Simulation summary

Formula; System; Method; Breaking Rh-C bond distance at the TS [Å]; Imaginary frequency of the transition state (magnitude, rigid slab) [cm^-1]; net adsorbate charge at the transition state from Bader analysis [e]; Zero-point energy contribution to the forward activation barrier [eV]
the reaction Rh(hfac)(CO)2* → Rh(hfac)(CO)* + CO* on Rh(211) precovered with 5.6 Al per nm²; 1.78 nm² cell, hfac: hexafluoroacetylacetonate; rev-vdW-DF2; 2.83; 172; -2.47; -0.02